Calculated properties

Ti5NbIn2 [I4/mmm]; r2SCAN meta-GGA; mean Bader charge on titanium atoms: 0.67 e; mean Bader charge on niobium atoms: -1.23 e; mean Bader charge on indium atoms: -1.07 e
MgNiGe2 [P4/nmm, tetragonal]; r2SCAN meta-GGA; mean Bader charge on magnesium atoms: 1.61 e; mean Bader charge on nickel atoms: -0.77 e; mean Bader charge on germanium atoms: -0.42 e
CsRb2PuF6 [P21/c, monoclinic]; r²SCAN+U; mean Bader charge on cesium atoms: 0.92 e; mean Bader charge on rubidium atoms: 0.91 e; mean Bader charge on plutonium atoms: 2.28 e; mean Bader charge on fluorine atoms: -0.83 e
ZrNiPt6 [C2/m, monoclinic]; r2SCAN meta-GGA; mean Bader charge on zirconium atoms: 1.93 e; mean Bader charge on nickel atoms: 0.52 e; mean Bader charge on platinum atoms: -0.41 e
YScTe2 [R3m, rhombohedral]; r²SCAN+rVV10; mean Bader charge on yttrium atoms: 1.48 e; mean Bader charge on scandium atoms: 1.54 e; mean Bader charge on tellurium atoms: -1.51 e
Ba6IrP2I3 [C2/m]; r²SCAN+rVV10; mean Bader charge on barium atoms: 1.30 e; mean Bader charge on iridium atoms: -1.67 e; mean Bader charge on phosphorus atoms: -1.85 e; mean Bader charge on iodine atoms: -0.81 e
La4IrSi3 [Pmm2]; r2SCAN meta-GGA; mean Bader charge on lanthanum atoms: 1.26 e; mean Bader charge on iridium atoms: -1.93 e; mean Bader charge on silicon atoms: -1.04 e
Ca3ZrSi2O9 [P21/c]; r2SCAN meta-GGA; mean Bader charge on calcium atoms: 1.63 e; mean Bader charge on zirconium atoms: 2.68 e; mean Bader charge on silicon atoms: 3.31 e; mean Bader charge on oxygen atoms: -1.58 e
Y2In3 [Cmce, orthorhombic]; r2SCAN meta-GGA; mean Bader charge on yttrium atoms: 1.51 e; mean Bader charge on indium atoms: -1.01 e
Rb2KCdH5 [I4/mcm, tetragonal]; r2SCAN meta-GGA; mean Bader charge on rubidium atoms: 0.78 e; mean Bader charge on potassium atoms: 0.84 e; mean Bader charge on cadmium atoms: 0.49 e; mean Bader charge on hydrogen atoms: -0.58 e
Ag2Cu2F7 [C2/m]; r²SCAN+U; mean Bader charge on silver atoms: 1.06 e; mean Bader charge on copper atoms: 1.46 e; mean Bader charge on fluorine atoms: -0.72 e
Ca3LaMg4 [P4/mmm]; r2SCAN meta-GGA; mean Bader charge on calcium atoms: 1.20 e; mean Bader charge on lanthanum atoms: 0.67 e; mean Bader charge on magnesium atoms: -1.07 e
Ba3AgGa2 [Cmmm, orthorhombic]; r2SCAN meta-GGA; mean Bader charge on barium atoms: 1.11 e; mean Bader charge on silver atoms: -1.10 e; mean Bader charge on gallium atoms: -1.11 e
Nb2Pd5Pt5 [C2/m, monoclinic]; r2SCAN meta-GGA; mean Bader charge on niobium atoms: 1.68 e; mean Bader charge on palladium atoms: -0.14 e; mean Bader charge on platinum atoms: -0.53 e
FrMnCmSe3 [Cmcm, orthorhombic]; r²SCAN+rVV10; mean Bader charge on francium atoms: 0.81 e; mean Bader charge on manganese atoms: 1.03 e; mean net atomic charge of curium from Bader analysis: 1.75 e; mean Bader charge on selenium atoms: -1.20 e
PdAu2F8 [P21/c, monoclinic]; r2SCAN meta-GGA; mean Bader charge on palladium atoms: 1.41 e; mean Bader charge on gold atoms: 1.57 e; mean Bader charge on fluorine atoms: -0.57 e